Task: estimate the HISS result for a •N≡Ga3 dangling bond with an added F, near the interface of SiO2 on polar-face GaN (1.1 Å into the GaN from interface 2, the N face, (000-1), of GaN against SiO2) (remark: one site in one model; a metastable level in HSE06; a lower structure may be missing; the carrier is trapped on other atoms nearby; the same calculation in HSE06 missed its lab check).
Answer: transition level above valence band of GaN (+1/0) 0.90 eV

Q: What does r2SCAN meta-GGA give for Al0.75Sc0.25N (wurtzite), Zr content 6.25% of cation sites, compensating cation vacancies 2.08% of cation sites ((0001) film at +1% biaxial strain, one quasi-random Al32Sc12Zr3N48 cell, uniform polarization reversal through the layered hexagonal structure) (remark: the same calculation in r2SCAN+rVV10 missed its lab check; real films switch at far lower fields)?
A: The intrinsic coercive field from the path's steepest slope (forward) is 17.5 MV/cm and the intrinsic coercive field from the path's steepest slope (backward) is 16.9 MV/cm.

Task: estimate the binary-encounter-Bethe (BEB) theory on G0W0 levels//ωB97X-D3(BJ) result for gaseous SnS (name: tin monosulfide) (remark: not checked against measurements).
Answer: total electron-impact ionization cross section at 10 eV 0.305 Å², total electron-impact ionization cross section at 12 eV 1.64 Å², total electron-impact ionization cross section at 15 eV 3.44 Å², total electron-impact ionization cross section at 20 eV 5.75 Å², total electron-impact ionization cross section at 30 eV 8.19 Å² and total electron-impact ionization cross section at 50 eV 9.21 Å²

Task: estimate the harmonic transition-state theory on rev-vdW-DF2 result for the reaction Mo(CH2CHCH2)Cp(CO)2* + O* → Mo(cyclo[CCHCHCHCH])(CH2CHCH2)(CO)2* + OH* on Mo(110) (remark: this method missed its lab check on barriers; an adsorbate's ring lies on the surface, and has nearly left its metal).
Answer: log10 of the backward rate constant in s⁻¹ (300 °C, per site at unit coverages) 2.0